Simulation summary

compound & symmetry & method & enthalpy of formation [eV/atom] \\
\hline
AlTaCo$_2$ & Fm$\bar{3}$m, cubic & r²SCAN & -0.50 \\
Mg3O(CO3)2 & I-42m & r²SCAN & -2.23 \\
Rh$_6$HfSi$_4$ & P$\bar{6}$m2, hexagonal & r²SCAN & -0.94 \\
SnPd$_4$La$_2$Ge$_3$ & P$\bar{4}$m2, tetragonal & r²SCAN & -0.86 \\
Rh$_3$Zr$_2$Hf$_3$ & Immm, orthorhombic & r²SCAN & -0.67 \\
RuTa & Cmmm, orthorhombic & r²SCAN & -0.38 \\
Cu$_6$LaSi$_2$ & P4/mmm, tetragonal & r²SCAN & -0.29 \\
SrRhSn2 & Cmcm & r²SCAN & -0.68 \\